Calculated properties

1. TaTi$_2$Ni$_3$Al$_{18}$ (space group C2, monoclinic): SevenNet-l3i5 (machine-learned potential) (remark: doubtful: it relaxed to a cell whose proportions differ from the given one's by over 8%) TiNiAl$_6$–TaNiAl$_6$ mixing energy (C2 endmembers as reference) -0.396 meV atom⁻¹